Calculations on SnSi3C4 (P3m1) (+0.75% biaxial strain in the (0001) plane) with PBE yield a cell parameter a of 3.241 Å, a lattice constant c of 10.60 Å, a ρ of 4.325 g/cc, an average distance from each atom to its closest neighbor of 1.921 Å, a shortest center-to-vertex distance in the Si coordination polyhedron of 1.862 Å and a first-shell Si bond distance (max.) of 1.969 Å.
With PBEsol, we obtain for ordered Sc0.5In0.5N (#123) (+3% uniaxial strain along [001]) a cell parameter a of 3.190 Å, a lattice constant c of 4.738 Å, a ρ of 6.469 g/cc, an average distance from each atom to its closest neighbor of 2.255 Å, a shortest center-to-vertex distance in the Sc coordination polyhedron of 2.255 Å and a first-shell Sc bond distance (max.) of 2.369 Å.
With r²SCAN, we obtain for Ti2NbCo9 (Cmmm) (+3.6% uniaxial strain along [100]) a cell parameter a of 5.218 Å, a cell length b of 15.10 Å, a lattice constant c of 3.498 Å, a ρ of 8.663 g/cc, an average distance from each atom to its closest neighbor of 2.500 Å and a shortest center-to-vertex distance in the Nb coordination polyhedron of 2.535 Å.
With PBEsol, we obtain for ordered Hf0.5Ti0.5N (#123) (+0.8% uniaxial strain along [110]) a cell parameter a of 3.104 Å, a lattice constant c of 4.361 Å, a ρ of 10.05 g/cc, an average distance from each atom to its closest neighbor of 2.180 Å, a shortest center-to-vertex distance in the N coordination polyhedron of 2.180 Å and a first-shell N bond distance (max.) of 2.205 Å.